{"formula": "Pb2Zn2Se3Te", "sg": "R3m", "case": "on the lattice of Cd2Zn2Se3Te", "xc": "DFT (PBEsol)", "calculated E_gap [eV]": 0.39}
{"formula": "Zr2TiHfO8", "sg": "C222", "xc": "r2SCAN0", "calculated E_gap [eV]": 5.71}
{"formula": "GeSn2", "sg": "P3m1", "xc": "revTPSS", "calculated E_gap [eV]": 0.00}
{"formula": "ScGaN2", "sg": "R-3m", "case": "+0.8% uniaxial strain along [11-20]", "xc": "HSE06 hybrid DFT", "calculated E_gap [eV]": 2.62}